DFT results

HSE06 ΔSCF on r2SCAN+rVV10 geometries gives an N atom (in NH2; bonded to 2 H, and to Ga of the surface; accepting an H bond from O) of the adsorbed product of the step OH* + NH3 → NH2* + H2O on hydroxyl-terminated beta-Ga$_{2}$O$_{3}$ (010) surface carrying 5.8 OH/nm² at terminal sites and 5.8 OH/nm² at bridging sites (surface concentration Γ = 0.73 nm⁻²) (remark: not checked against measurements; the product may have lower forms) a N 1s XPS peak shift in binding energy, referenced to N with 3 bonded H neighbours in NH$_{3}$ vapour of -2.35 eV.
HSE predicts that substitutional C on the Si site with added F near the SiO$_{2}$/4H-SiC{0001} interface (distance from interface 1 0.8 Å, within 4H-SiC, (0001) Si-face in contact with SiO$_{2}$) (remark: one site in one model; one charge is only metastable; this method missed its lab check) has an E(0/-1) − E$_{V}$ in terms of the 4H-SiC valence band edge of 4.05 eV.
harmonic transition-state theory on optB88-vdW//rev-vdW-DF2 gives CHCCHCHO* + O* → CHCCHCO* + OH* on Rh(100) (remark: the same calculation in rev-vdW-DF2 missed its lab check on barriers) a 200 °C forward rate constant per site at unit coverages, log10(k/s⁻¹) of -1.0, a 300 °C forward rate constant per site at unit coverages, log10(k/s⁻¹) of 1.4, a 400 °C forward rate constant per site at unit coverages, log10(k/s⁻¹) of 3.2 and a log10 of the site-normalized backward rate constant in s⁻¹ at unit coverages, 300 °C of 0.6.
PBEsol ΔSCF on r2SCAN+rVV10 geometries gives a Si atom (in C3H9Si; bonded to 3 C, and to O of the surface) of reacted SiMe3(NMe2) (split into C3H9Si (on O) and C3H9N (with CH3 from the slab, with no bond to the surface)) on α-cristobalite SiO$_{2}$(101) slab carrying 4.9 OCH$_{3}$ per nm² of surface (surface concentration Γ = 0.61 nm⁻²) (remark: not checked against measurements; other products may be lower) a Si 2p3/2 core-electron binding energy shift (ΔCEBE) from Si attached to N and 3 C in an isolated Me3SiNMe2 molecule of -0.36 eV.
HSE06 (relaxed in HSE06) + transition-state theory with r2SCAN prefactors gives an O vacancy with two H inside, in amorphous GaZnO (cation ratio Ga:Zn = 5:1) (mean value over the sites) (remark: a learned potential made the glass; not checked against measurements) a log10 hop frequency per second over the lowest barrier taking two H bonded to metals to H$_{2}$, charge 0, 100 °C of -5.0, a log10 hop frequency per second over the lowest barrier taking two H bonded to metals to H$_{2}$, charge 0, 250 °C of 0.2 and a log10 hop frequency per second over the lowest barrier taking two H bonded to metals to H$_{2}$, charge 0, 400 °C of 3.1.
PW6B95-D3(BJ)//ωB97X-D3(BJ) predicts that the bimolecular gas-phase exchange PtF$_{6}$ + SiH$_{2}$Cl$_{2}$ → PtClF$_{5}$ + SiH$_{2}$ClF (remark: not checked against measurements; a lower saddle may exist; strong spin-orbit coupling is left out) has an enthalpy of the transition state at 298 K relative to the separated reactants for step 1 of 2 on the triplet pathway of -70.0 kJ mol⁻¹.
TASK predicts that a Ge dangling bond (backed by two Ge and one Si) with B in place of the Ge near the interface of SiO2 on relaxed Si0.25Ge0.75(001) (Si$_{0.25}$Ge$_{0.75}$ side of interface 2, d = 0.5 Å) (remark: one site in one model; the same calculation in HSE06 missed its lab check) has an energy of the 0/-1 transition level relative to the valence-band edge of Si$_{0.25}$Ge$_{0.75}$ of 0.33 eV.
PBEsol on HSE06 geometries predicts that Ag on Hf's site in monoclinic HfO2 (space group P21/c) (charge +2, spin 1/2, about C1 symmetry, nucleus: Hf with 7 O at 2.01 to 2.28 Å, 2.2 Å from the atom with the most spin, mean of 2 alike) has a Voronoi atomic spin population ρ of -0.008 electrons.
r²SCAN gives interstitial H near the interface of ZrO2/SiO2 on Si(001) (0.4 Å into the amorphous ZrO2 from interface 2, the first interface of SiO2 with ZrO2, bonded to 1 O at charge +1, bonded to 2 Zr at charge -1) (remark: one site in one model; one charge is only metastable; includes a wider rearrangement of the stack; the H stays a proton, with its electrons on the stack's own atoms; the same calculation in HSE06 missed its lab check) an E(+1/0) − E$_{V}$, with E$_{V}$ of Si of 1.22 eV.
PBEsol + Landauer transport gives the Σ37 (43-70) twin boundary in WC-type TaN (remark: the same calculation in r2SCAN missed its lab check on pure metals' clean boundaries; sensitive to the cell, as the crystal has few channels) a Sharvin-corrected specific resistance of 125 fΩ m², an electron reflection coefficient R (mean) of 85.0 % and an area-normalised Landauer conductance, G/A of 0.006782 ×10¹⁵ S/m².
r2SCAN + harmonic transition-state theory predicts that an O vacancy near the interface of Al2O3 on As-terminated GaAs(001) (5.9 Å into the amorphous Al2O3 from interface 1, the upper As-terminated (001) face of GaAs against Al2O3, total charge +1, reaction: H in the O vacancy → the vacancy + H on a nearby anion) (remark: one path at one site in one model; may include a change elsewhere in the stack; the products have a lower arrangement; only H's modes are counted; no tunnelling; not checked against measurements) has a reverse-rate isotope ratio, H over D, at T = 125 °C of 4.4 and a reverse-rate isotope ratio, H over D, at T = 400 °C of 2.5.
r2SCAN+rVV10//rev-vdW-DF2 predicts that the reaction Ru(hfac)2(CO)2(g) + CH3CH2OH(g) → Ru(s) + 2 Hhfac(g) + CH3CHO(g) + 2 CO(g) (Hhfac: hexafluoroacetylacetone (enol), hfac: hexafluoroacetylacetonate) (remark: this method missed its lab check, putting depositions too far uphill) has a reaction energy (electronic) of 3.27 eV, a reaction free energy at 200 °C with each gas at 1 bar of 0.50 eV, a reaction free energy at 300 °C with each gas at 1 bar of -0.02 eV and a reaction free energy at 400 °C with each gas at 1 bar of -0.53 eV.
HSE gives the $\mathrm{As_{Si}}$–$\mathrm{Sb_{Si}}$ pair in diamond cubic silicon (space group Fd$\bar{3}$m, #227) (total spin moment of 1 μB in the +1 charge state and 0 μB in the 0 charge state) (remark: it has rearranged away from the named sites; the pair isn't bound at some charges; one vibration describes it poorly; such values missed their lab check) a Huang–Rhys factor S for relaxation in charge state +1 from the geometry of charge state 0 of 55, an effective phonon energy ħΩ in charge state +1, along the +1/0 configuration coordinate of 13 meV and an effective phonon energy ħΩ in charge state 0, along the +1/0 configuration coordinate of 13 meV.
r2SCAN+rVV10 gives the reaction Cu* + Cl* + HNMe2(g) → Cu(NMe2)* + HCl(g) at a top Cu atom (originally bonded to 3 Cl) on CuCl(110) (1.60 nm² cell) (remark: not checked against measurements; the whole slab distorted, so it may not be the real surface) a ΔE$_{uptake}$ of the ligand of 0.88 eV.
DD-RSH-CAM predicts that P on Al's site in Al2SbAs (space group P-4m2) (an ordered alloy) (remark: spin-orbit coupling matters here, and is left out) has a (+/2+) thermodynamic transition level above the valence band edge of 0.38 eV, a (+/2+) thermodynamic transition level below the conduction band edge of 1.05 eV, a (0/+) thermodynamic transition level above the valence band edge of 0.72 eV and a donor ionization energy (0/+) of 0.70 eV.
HSE predicts that V_Si near the interface of HfO$_{2}$ over SiO$_{2}$ on Si(001) (Si side of interface 1 (upper Si(001) face adjoining SiO$_{2}$), depth 1.7 Å, site with 4 Si neighbors) (remark: one site in one model; includes a wider rearrangement of the stack; this method missed its lab check) has an optical (vertical) transition level ε$_{opt}$(0→-1) above the valence band edge of Si of 0.84 eV, a structural relaxation energy after vertical charging, q = 0 to q = -1 of 0.20 eV, an optical (vertical) transition level ε$_{opt}$(-1→0) above the valence band edge of Si of 0.47 eV, a structural relaxation energy after vertical charging, q = -1 to q = 0 of 0.18 eV and a mass-weighted displacement ΔQ between charge states 0 and -1 of 2.3 amu^½ Å.